First-principles data

PBEsol gives B at the coincidence interface of Ir(111) with N-terminated wurtzite AlN(000-1) (one solute atom per 0.77 nm², matched at 4:3 surface cells, rotated by 30°, AlN strained by 1% and 1%) (remark: not checked against measurements; an idealized interface, with no sites tried inside the AlN) a segregation energy from interstitial solution in bulk iridium to the energetically most favourable site (negative if bound) of -1.44 eV.